DFT results

r2SCAN meta-GGA predicts that Zr5Cd2PbB8 (P3m1) has a volume of 13.5 Å³/atom.
r2SCAN+rVV10 predicts that Ta2WO8 (Cmcm) has a shear elastic modulus of 65 GPa and a Young's modulus E of 172 GPa.